First-principles data

## MoO2(OH)–OMoO2OH + H3O⁺(aq) (Mo–O acid hydrolysis, MoO3 cluster model), hydrolysis route, +1 explicit H2O, 1 M etchant
ωB97M-V/SMD//B3LYP-D4 results
remark: this method missed its lab check; the change with temperature is unreliable; rough, as its top isn't a saddle; the metal has fewer neighbors than in many solids, so may react far more easily than its film; the metal may hold too few waters; with so few waters the barrier may be far off; ωB97M-V's barriers on metals are below measured ones; forms with a further bridge, which can be much lower, were left out
Gibbs free energy of activation ΔG‡ at 80 °C for the greatest climb from the reactants or any previously reached minimum: 63.9 kJ/mol
log10(k_Eyring/s⁻¹) per bond at 80 °C with 1 mol/L etchant: 3.4
Gibbs free energy of activation ΔG‡ at 160 °C for the greatest climb from the reactants or any previously reached minimum: 78.1 kJ/mol
log10(k_Eyring/s⁻¹) per bond at 160 °C with 1 mol/L etchant: 3.5

## aqueous reaction of water with the AlAs model cluster Al(OH)2(H2O)-AsH2 that breaks the Al–As bond, hydrolyzed in pure water, 3 more waters included explicitly
ωB97M-V/SMD//B3LYP-D4 results
remark: this method missed its lab check; the change with temperature is unreliable; the metal has fewer neighbors than in many solids, so may react far more easily than its film; the metal may hold too few waters; ωB97M-V's barriers on metals are below measured ones
Gibbs free energy of activation ΔG‡ at 80 °C for the greatest climb from the reactants or any previously reached minimum: 37.4 kJ/mol
log10 of the reaction rate per bond in 1/s from the Eyring equation for pure water at 80 °C: 7.3
Gibbs free energy of activation ΔG‡ at 160 °C for the greatest climb from the reactants or any previously reached minimum: 49.5 kJ/mol
log10 of the reaction rate per bond in 1/s from the Eyring equation for pure water at 160 °C: 7.0

## aqueous-phase oxidation of Si(OH)3-GeH3 (a model cluster for SiGe) with H2SO5 at the Si-Ge bond, extra explicit H2O: 3, etchant: 1 M and preassociated, oxidation: multistep
ωB97M-V/SMD//B3LYP-D4 results
remark: this method missed its lab check; the change with temperature is unreliable; ωB97M-V's barriers for Ge and SiGe are far above those from measured etch rates
Gibbs free energy of activation ΔG‡ at 80 °C for the greatest climb from the reactants or any previously reached minimum: 95.2 kJ/mol
log10 of the reaction rate per bond in 1/s from the Eyring equation at 80 °C with the preassociated etchant complex at 1 M: -1.2
Gibbs free energy of activation ΔG‡ at 130 °C for the greatest climb from the reactants or any previously reached minimum: 105.1 kJ/mol
log10 of the reaction rate per bond in 1/s from the Eyring equation at 130 °C with the preassociated etchant complex at 1 M: -0.7

## Si etch reaction in which HF2⁻(aq) accompanied by NH4⁺(aq) cleaves the Si-Si bond of the model cluster SiF3-SiH3, 3 more waters included explicitly, 1 mol dm⁻³ etchant with its components already associated, proceeds associatively
ωB97M-V/SMD//B3LYP-D4 results
remark: this method missed its lab check; the change with temperature is unreliable
Gibbs free energy of activation ΔG‡ at 80 °C for the greatest climb from the reactants or any previously reached minimum: 59.5 kJ/mol
log10 of the reaction rate per bond in 1/s from the Eyring equation at 80 °C with the preassociated etchant complex at 1 M: 4.1

## the aqueous cleavage of the Si-C bond of Si(OH)2F-CH2SiH3 (a cluster model of SiC or SiCO) by HF with H3O⁺, 3 further explicit waters, etchant at 1 mol/L, its parts already together, associative path
ωB97M-V/SMD//B3LYP-D4 results
remark: this method missed its lab check; the change with temperature is unreliable
Gibbs free energy of activation ΔG‡ at 80 °C for the greatest climb from the reactants or any previously reached minimum: 160.6 kJ/mol
log10 of the reaction rate per bond in 1/s from the Eyring equation at 80 °C with the preassociated etchant complex at 1 M: -10.9

## attack of F⁻(aq) that cleaves the Ge–O linkage in GeF3–OSi(OH)3 (a molecular model of germanium silicate), plus 3 explicit H2O, etchant conc. 1 M, proceeding associatively
ωB97M-V/SMD//B3LYP-D4 results
remark: this method missed its lab check; the change with temperature is unreliable
Gibbs free energy of activation ΔG‡ at 80 °C for the greatest climb from the reactants or any previously reached minimum: 37.9 kJ/mol
log10(k_Eyring/s⁻¹) per bond at 80 °C with 1 mol/L etchant: 7.3

## the aqueous cleavage of the Si-H bond of Si-H on the dimer of a nine-atom cage cut from Si(100) and capped with H (a cluster model of silicon) by water (helped by NH3), 3 further explicit waters, etchant at 1 mol/L, associative path
ωB97M-V/SMD//B3LYP-D4 results
remark: this method missed its lab check; the change with temperature is unreliable
Gibbs free energy of activation ΔG‡ at 80 °C for the greatest climb from the reactants or any previously reached minimum: 119.6 kJ/mol
log10(k_Eyring/s⁻¹) per bond at 80 °C with 1 mol/L etchant: -4.8

## wet-etch step in which aqueous OH⁻ breaks the W-O bond of the WO3 cluster model WO2(OH)-OWO2OH, hydrolysis in 1 M etchant with 4 extra explicit solvent waters
ωB97M-V/SMD//B3LYP-D4 results
remark: this method missed its lab check; the change with temperature is unreliable; the metal has fewer neighbors than in many solids, so may react far more easily than its film; the metal may hold too few waters; ωB97M-V's barriers on metals are below measured ones; forms with a further bridge, which can be much lower, were left out
Gibbs free energy of activation ΔG‡ at 80 °C for the greatest climb from the reactants or any previously reached minimum: 39.8 kJ/mol
log10(k_Eyring/s⁻¹) per bond at 80 °C with 1 mol/L etchant: 7.0

## the aqueous cleavage of the Si-O bond of Si(OH)3-OSi(CH3)3 (a cluster model of a silylated oxide or low-k film) by F⁻, 3 further explicit waters, etchant at 1 mol/L, associative path
ωB97M-V/SMD//B3LYP-D4 results
remark: this method missed its lab check; the change with temperature is unreliable
Gibbs free energy of activation ΔG‡ at 80 °C for the greatest climb from the reactants or any previously reached minimum: 88.4 kJ/mol
log10(k_Eyring/s⁻¹) per bond at 80 °C with 1 mol/L etchant: -0.2

## AlCl2(H2O)–OAl(OH)2(H2O) + H3O⁺(aq) (Al–O acid hydrolysis, Al2O3 cluster model), hydrolysis in 1 M etchant with 3 extra explicit solvent waters
ωB97M-V/SMD//B3LYP-D4 results
remark: this method missed its lab check; the change with temperature is unreliable; the metal has fewer neighbors than in many solids, so may react far more easily than its film; the metal may hold too few waters; ωB97M-V's barriers on metals are below measured ones; forms with a further bridge, which can be much lower, were left out
Gibbs free energy of activation ΔG‡ at 80 °C for the greatest climb from the reactants or any previously reached minimum: 31.2 kJ/mol
log10(k_Eyring/s⁻¹) per bond at 80 °C with 1 mol/L etchant: 8.2
Gibbs free energy of activation ΔG‡ at 160 °C for the greatest climb from the reactants or any previously reached minimum: 30.4 kJ/mol
log10(k_Eyring/s⁻¹) per bond at 160 °C with 1 mol/L etchant: 9.3

## the aqueous cleavage of the Al-O bond of Al(OH)2(H2O)-OAl(OH)2(H2O) (a cluster model of Al2O3) by HBr, 3 further explicit waters, etchant at 1 mol/L, its parts already together, direct path with no adduct
ωB97M-V/SMD//B3LYP-D4 results
remark: this method missed its lab check; the change with temperature is unreliable; the metal has fewer neighbors than in many solids, so may react far more easily than its film; the metal may hold too few waters; ωB97M-V's barriers on metals are below measured ones; forms with a further bridge, which can be much lower, were left out
Gibbs free energy of activation ΔG‡ at 80 °C for the greatest climb from the reactants or any previously reached minimum: 64.7 kJ/mol
log10 of the reaction rate per bond in 1/s from the Eyring equation at 80 °C with the preassociated etchant complex at 1 M: 3.3

## aqueous-phase scission of the gallium–arsenic bond in Ga(OH)2(H2O)-AsH2 (a molecular model for GaAs) by HF, 6 additional explicit water molecules, 1 M etchant, pathway in which the metal first binds the incoming group
ωB97M-V/SMD//B3LYP-D4 results
remark: this method missed its lab check; the change with temperature is unreliable; the metal has fewer neighbors than in many solids, so may react far more easily than its film; the metal may hold too few waters; ωB97M-V's barriers on metals are below measured ones
Gibbs free energy of activation ΔG‡ at 80 °C for the greatest climb from the reactants or any previously reached minimum: 74.7 kJ/mol
log10(k_Eyring/s⁻¹) per bond at 80 °C with 1 mol/L etchant: 1.8

## aqueous reaction SiF3-N(SiH3)2 + OH⁻ (Si–N scission, SiN_x cluster model), plus 4 explicit H2O, etchant conc. 1 M, proceeding associatively
ωB97M-V/SMD//B3LYP-D4 results
remark: this method missed its lab check; the change with temperature is unreliable; ωB97M-V's Si-N barriers are far below those from measured etch rates
Gibbs free energy of activation ΔG‡ at 80 °C for the greatest climb from the reactants or any previously reached minimum: 82.1 kJ/mol
log10(k_Eyring/s⁻¹) per bond at 80 °C with 1 mol/L etchant: 0.7

## aqueous cleavage of the Si-O bond of Si(OH)2-O in the ring Si(OH)2O(SiH2O)3 (a cluster model of SiO2) by HF with HCl, 3 more waters included explicitly, 1 mol dm⁻³ etchant with its components already associated, proceeds associatively
ωB97M-V/SMD//B3LYP-D4 results
remark: this method missed its lab check; the change with temperature is unreliable
Gibbs free energy of activation ΔG‡ at 80 °C for the greatest climb from the reactants or any previously reached minimum: 65.1 kJ/mol
log10 of the reaction rate per bond in 1/s from the Eyring equation at 80 °C with the preassociated etchant complex at 1 M: 3.2

## aqueous cleavage of the Si-Si bond of SiH(OSiH3)2-SiH3 (a cluster model of silicon's native oxide) by F⁻ with NH4⁺, 3 more waters included explicitly, 1 mol dm⁻³ etchant with its components already associated, proceeds associatively
ωB97M-V/SMD//B3LYP-D4 results
remark: this method missed its lab check; the change with temperature is unreliable; B3LYP-D4 and ωB97M-V disagree, so the saddle may be misplaced
Gibbs free energy of activation ΔG‡ at 80 °C for the greatest climb from the reactants or any previously reached minimum: 66.2 kJ/mol
log10 of the reaction rate per bond in 1/s from the Eyring equation at 80 °C with the preassociated etchant complex at 1 M: 3.1

## the aqueous cleavage of the Al-As bond of AlCl2(H2O)-AsH2 (a cluster model of AlAs) by HF, 3 further explicit waters, etchant at 1 mol/L, direct path with no adduct
ωB97M-V/SMD//B3LYP-D4 results
remark: this method missed its lab check; the change with temperature is unreliable; the metal has fewer neighbors than in many solids, so may react far more easily than its film; the metal may hold too few waters; ωB97M-V's barriers on metals are below measured ones
Gibbs free energy of activation ΔG‡ at 80 °C for the greatest climb from the reactants or any previously reached minimum: 66.8 kJ/mol
log10(k_Eyring/s⁻¹) per bond at 80 °C with 1 mol/L etchant: 3.0